r²SCAN run on Ta3Te in Pm-3n finished: ΔEf = 0.0 eV/atom
WC run on CdZnS2 in P63mc finished: ΔEf = -0.7 eV/atom
r²SCAN run on CdBeSi2P4 in I-4 finished: ΔEf = -0.3 eV/atom
HSE run on ZrNb4VN6 in R3 finished: ΔEf = -1.3 eV/atom